Simulation summary

Task: estimate the PET-MAD-S 1.6 (machine-learned potential) result for Cu3W2MoTi3Hf3 (#44).
Answer: ΔEf -0.01 eV atom⁻¹

Q: What does vdW-DF3-opt2 give for BaZn2GeAl (#107)?
A: The ΔEf is -0.37 eV atom⁻¹.

Task: estimate the DFT-r2SCAN result for InCuSnS3 (P21/m).
Answer: ΔEf -0.49 eV atom⁻¹

Task: estimate the optB88-vdW result for Al2CuIr (#225).
Answer: ΔEf -0.63 eV atom⁻¹